DFT results

We ran r2SCAN-L on Hf6ScGaN (P3m1) and found that its calculated energy gap is 0.00 eV.

When orthorhombic Br4Na2Zn (Cmmm, No. 65) is calculated with MGGAC, the calculated energy gap is 4.54 eV.

When KNaZnCdSbP (P3m1) is calculated with r2SCAN, the calculated energy gap is 0.57 eV.

When trigonal Cs2La2OSe3 (P3m1, No. 156) is calculated with B3LYP, the calculated energy gap is 2.94 eV.

We ran HSE06 on cubic CMn4 (Pm-3m, No. 221) and found that its calculated energy gap is 0.00 eV.

When C2H2N2S (Pnma) (at 2 GPa) is calculated with r2SCAN, the calculated energy gap is 2.35 eV.

We ran HSE06+D3 on monoclinic C4H4O2 (P2_1, No. 4) (under biaxial strain of +3% in the (001) plane, other dimensions fixed) and found that its calculated energy gap is 5.11 eV.

We ran DD-PBE0 on monoclinic S4SnTe (P2/m, No. 10) and found that its calculated energy gap is 1.14 eV.

When trigonal ErO8Rb3V2 (P-3m1, No. 164) (at the lattice parameters of K3ErV2O8) is calculated with PBEsol, the calculated energy gap is 0.62 eV.

When rhombohedral ordered PbGe0.2Sn0.8 (R3m, No. 160) is calculated with LAK, the calculated energy gap is 0.00 eV.

We ran HSE06 on tetragonal AlNTa (P4/nmm, No. 129) and found that its calculated energy gap is 0.00 eV.

When chalcopyrite CuGaS2 (I-42d) (+0.75% uniaxial strain along [100]) is calculated with GW (G0W0 from r2SCAN), the calculated energy gap is 1.66 eV. In experiments on unstrained CuGaS2 (chalcopyrite, I-42d), the band gap is 2.4 eV (300 K).

We ran mBJ on dolomite-type MgCdC2O6 (R-3) (-3% uniaxial strain along [11-20]) and found that its calculated energy gap is 6.38 eV.

We ran HSE06 on monoclinic HfTe4V2 (Cm, No. 8) and found that its calculated energy gap is 0.30 eV.

When tetragonal CuFe4Hf5 (P4/mmm, No. 123) is calculated with r2SCAN, the calculated energy gap is 0.00 eV.

We ran HSE06 on monoclinic Se2Si (C2/c, No. 15) and found that its calculated energy gap is 1.66 eV. In experiments on Se2Si (phase not stated), the band gap is 2.4 eV.